Calculated properties

- Cs2 F10 O1 Sb2 in P2/c: r2SCAN meta-GGA (remark: elastically unstable) elastic constant (C44) 10.4 GPa, elastic constant (C55) 7.9 GPa, elastic constant (C66) -0.5 GPa, elastic constant (C15) 2.7 GPa, elastic constant (C25) -0.9 GPa, elastic constant (C35) 0.1 GPa
- Ge2 Pd1 Pt1 in Pmn21: r2SCAN meta-GGA elastic constant (C44) 87.2 GPa, elastic constant (C55) 67.2 GPa, elastic constant (C66) 71.6 GPa
- Co1 Nb1 V1 in Amm2: r2SCAN meta-GGA elastic constant (C11) 336 GPa, elastic constant (C12) 139 GPa, elastic constant (C13) 144 GPa, elastic constant (C22) 288 GPa, elastic constant (C23) 143 GPa, elastic constant (C33) 286 GPa
- Rh1 S8 V4 in P-1: r2SCAN meta-GGA elastic constant (C24) -3.1 GPa, elastic constant (C25) 2.7 GPa, elastic constant (C26) 1.7 GPa, elastic constant (C34) 16.4 GPa, elastic constant (C35) 3.3 GPa, elastic constant (C36) 2.7 GPa
- orthorhombic TiNiSi in Pnma: r2SCAN meta-GGA elastic constant (C44) 126 GPa, elastic constant (C55) 121 GPa, elastic constant (C66) 142 GPa
- B2 Nb1 Ni2 in Cmc21: r2SCAN meta-GGA elastic constant (C44) 164 GPa, elastic constant (C55) 195 GPa, elastic constant (C66) 174 GPa
- Ba2 O9 V3 in P21: r2SCAN+U elastic constant (C44) 33.4 GPa, elastic constant (C55) 34.8 GPa, elastic constant (C66) 37.2 GPa, elastic constant (C15) -0.6 GPa, elastic constant (C25) -2.5 GPa, elastic constant (C35) -3.3 GPa
- Nb2 Ta2 Ti3 in C2/m: r2SCAN meta-GGA elastic constant (C46) -3.7 GPa
- D019 Mg0.75Cd0.25: r2SCAN meta-GGA elastic constant (C11) 74.3 GPa, elastic constant (C12) 33.0 GPa, elastic constant (C13) 27.4 GPa, elastic constant (C33) 86.9 GPa, elastic constant (C44) 30.4 GPa
- Ca2 Ga3 Pt2 Sn1 in Cm: r2SCAN meta-GGA elastic constant (C11) 105 GPa, elastic constant (C12) 53.9 GPa, elastic constant (C13) 33.7 GPa, elastic constant (C22) 166 GPa, elastic constant (C23) 85.0 GPa, elastic constant (C33) 107 GPa
- Al3 Gd1 O8 Pb2 in Pn-3m: r2SCAN meta-GGA elastic constant (C11) 152 GPa, elastic constant (C12) 85.7 GPa, elastic constant (C44) 67.6 GPa
- Ga1 Sc1 Si1 in C2/m: r2SCAN meta-GGA elastic constant (C46) -23.3 GPa
- Au1 Pd4 Y1 in F-43m: r2SCAN meta-GGA elastic constant (C11) 211 GPa, elastic constant (C12) 118 GPa, elastic constant (C44) 63.4 GPa
- Mg5TeSe4 in P3m1: r2SCAN+rVV10 elastic constant (C11) 70.6 GPa, elastic constant (C12) 39.5 GPa, elastic constant (C13) 33.7 GPa, elastic constant (C33) 72.7 GPa, elastic constant (C44) 14.0 GPa, elastic constant (C14) -0.6 GPa
- Ag1 P2 Pd1 Sr2 in P-6m2: r2SCAN meta-GGA elastic constant (C11) 145 GPa, elastic constant (C12) 70.7 GPa, elastic constant (C13) 32.2 GPa, elastic constant (C33) 98.5 GPa, elastic constant (C44) 32.9 GPa
- La3 Pt8 Sr1 in R3m: r2SCAN meta-GGA elastic constant (C11) 234 GPa, elastic constant (C12) 111 GPa, elastic constant (C13) 105 GPa, elastic constant (C33) 241 GPa, elastic constant (C44) 53.9 GPa, elastic constant (C14) -10.2 GPa
- Ag1 Ba2 Ga1 N1 in P21/m: r2SCAN+rVV10 elastic constant (C11) 43.9 GPa, elastic constant (C12) 34.1 GPa, elastic constant (C13) 17.8 GPa, elastic constant (C22) 60.1 GPa, elastic constant (C23) 28.5 GPa, elastic constant (C33) 38.8 GPa
- Ca5 Mg4 Y1 in Pmmm: r2SCAN meta-GGA elastic constant (C11) 40.2 GPa, elastic constant (C12) 20.9 GPa, elastic constant (C13) 19.9 GPa, elastic constant (C22) 34.4 GPa, elastic constant (C23) 24.6 GPa, elastic constant (C33) 34.3 GPa
- K2 O2 Zn1 in Ibam: r2SCAN meta-GGA elastic constant (C11) 70.4 GPa, elastic constant (C12) 44.8 GPa, elastic constant (C13) 33.9 GPa, elastic constant (C22) 87.9 GPa, elastic constant (C23) 28.6 GPa, elastic constant (C33) 92.8 GPa
- MgAg4Sb in C2/m: r2SCAN meta-GGA elastic constant (C44) 24.7 GPa, elastic constant (C55) 13.5 GPa, elastic constant (C66) 20.2 GPa, elastic constant (C15) 6.4 GPa, elastic constant (C25) -8.1 GPa, elastic constant (C35) 0.3 GPa
- As4 Se1 Y5 in Immm: r2SCAN meta-GGA elastic constant (C11) 154 GPa, elastic constant (C12) 26.6 GPa, elastic constant (C13) 64.6 GPa, elastic constant (C22) 199 GPa, elastic constant (C23) 26.6 GPa, elastic constant (C33) 152 GPa
- In2 Mg1 Pt2 in Pmmn: r2SCAN meta-GGA elastic constant (C11) 173 GPa, elastic constant (C12) 72.9 GPa, elastic constant (C13) 113 GPa, elastic constant (C22) 153 GPa, elastic constant (C23) 90.1 GPa, elastic constant (C33) 152 GPa
- Cs2NaErF6 in Fm-3m: r2SCAN meta-GGA elastic constant (C11) 65.6 GPa, elastic constant (C12) 25.5 GPa, elastic constant (C44) 22.2 GPa
- Ag2 F5 Rh1 in Cmcm: r2SCAN meta-GGA (remark: elastically unstable) elastic constant (C11) 148 GPa, elastic constant (C12) 54.4 GPa, elastic constant (C13) 21.4 GPa, elastic constant (C22) 119 GPa, elastic constant (C23) 42.6 GPa, elastic constant (C33) 67.6 GPa